Computed values

[ωB97M-V/SMD//B3LYP-D4] the aqueous cleavage of the Ge-H bond of Ge(SiH3)2(OH)-H (a cluster model of SiGe) by HF, 3 further explicit waters, etchant at 1 mol/L, associative path (remark: this method missed its lab check; ωB97M-V's barriers for Ge and SiGe are far above those from measured etch rates): Gibbs free energy of activation ΔG‡ at 25 °C for the greatest climb from the reactants or any previously reached minimum = 125.9 kJ mol⁻¹, log₁₀(k_TST/s⁻¹) per bond (25 °C, [etchant] = 1 M) = -9.3, log10 k_Eyring (second order, per bond, k in L mol⁻¹ s⁻¹, dilute limit, 25 °C) = -9.3
[RPBE//r2SCAN+rVV10] Ge(111) with a single hydrogen atom chemisorbed on each first-layer germanium atom, etch step (*Ge)3GeH + CF2(g) → (*Ge)2GeH-CF2-*Ge (CF2 inserting into the Ge-Ge back bond), 1.25 nm² surface cell (remark: r2SCAN+rVV10 missed its lab check on barriers): activation energy E_a with respect to the adsorbed reactant state = 0.84 eV, E_TS (relative to separated reactants) = 0.95 eV, reverse activation energy = 1.02 eV, ΔE‡_overall (maximum of E_j − E_i with state j after state i) = 0.95 eV
[DFT-HSE06] monoclinic HfO2 (P21/c), Zr on Hf's site next to interstitial H, net spin 0 μB at charge +1 and 1 μB at charge 0 (remark: one charge is never the lowest (negative U); from an extrapolated curve; such barriers missed their lab check, and real ones can be far lower): classical electron capture barrier at charge +1 from the configuration coordinate diagram = 0.01 eV, Marcus electron-capture barrier, q = +1 = 0.02 eV
[PBE0-D3(BJ)] gas-phase reaction ZnH(NiPr2) → ZnH2 + iPrN=CMe2: absolute value of the TS imaginary frequency = 737 1/cm, d_TS(C-H), breaking bond = 1.638 Å, d_TS(Zn-N), breaking bond = 2.040 Å, r‡(Zn···H), forming = 1.695 Å
[LAK with a full core hole on r2SCAN geometries] In-Ga-Zn oxide (amorphous, 2:1:2 metal atomic ratio), O atom (neighbours Zn at 1.89 Å (which has 4 O), Zn at 1.94 Å (4 O), In at 2.08 Å (5 O)), melt-quench model no. 1, without defects, 1 eV smearing, energy calibration from the experimental ZnO peak position (remark: such values missed their lab check; a learned potential made the glass): oxygen K-edge XAS onset (0.25 Mb cross-section threshold) = 531.32 eV, spectral centroid E_c of the oxygen K-edge absorption in the range 528 to 548 eV = 538.19 eV, O K-edge XAS peak position (1st of 3 peaks) = 534.8 eV, O K-edge absorption peak energy (2nd of 3 peaks) = 536.7 eV, O K-edge photoabsorption peak location (no. 3 of 3) = 540.6 eV
[CCSD(T)//ωB97X-D3(BJ)] gas-phase dissociative electron attachment e⁻ + 4-ClC6H4NH2 → C6H5ClN (SMILES [NH]c1ccc(Cl)cc1) + H⁻, parent molecule: 4-chloroaniline (remark: not checked against measurements): thermochemical reaction threshold ΔE(0 K) = 3.14 eV
[r2SCAN+rVV10] substrate-free 1L 2H-WSe₂ with one Ge adatom (remark: such values missed their lab check): (+2/+1) level relative to the valence band maximum = -0.23 eV, (+2/+1) level's depth below the conduction band minimum = 1.93 eV, vacuum-aligned ε(+2/+1) = -5.57 eV, (+1/0) level relative to the valence band maximum = 0.43 eV, (+1/0) level's depth below the conduction band minimum = 1.27 eV, vacuum-aligned ε(+1/0) = -4.92 eV
[DD-r2SCAN] gallium nitride, point defect Wᵢ, net magnetization 1 μB (q = +3), 2 μB (q = +2), metastable geometry for q = +3 (remark: such values missed their lab check): PL FWHM (0 K, electron capture, initial charge +3) = 0.42 eV
[DFT (LDA)] dysprosium-doped AlN, hexagonal BN-like polymorph with planarity enforced, 33.3% cation-site doping, fully relaxed, single Al₃₂Dy₁₆N₄₈ SQS (remark: the same calculation in HSE06 missed its lab check; 4f levels left out): calculated band gap (counting any defect levels) = 1.25 eV
[ωB97M-V//PBE0-D3(BJ)] the gas-phase reaction Ti(CH3)2Cp2 → Ti(CH3)2Cp + Cp (remark: not checked against measurements; unsure, as CCSD(T) disagrees): enthalpy change for the reaction at 298 K = 307.6 kJ mol⁻¹
[rev-vdW-DF2] CH₂C(C)C(CH₂)O adsorbate on Ru(101̄1): shortest C-Ru distance (adsorbate C, surface Ru) = 2.12 Å, shortest O-Ru distance (adsorbate O, surface Ru) = 2.09 Å, max. C-C bond length (adsorbate) = 1.49 Å, C-O bond length of the adsorbed species = 1.37 Å
[r2SCAN+rVV10//rev-vdW-DF2] CH₃NCH adsorbate on Mo₅Si₃(110), Si-terminated (remark: the same calculation in rev-vdW-DF2 missed its lab check): energy of formation from CH₄(g), NH₃(g) and H₂(g) = 1.78 eV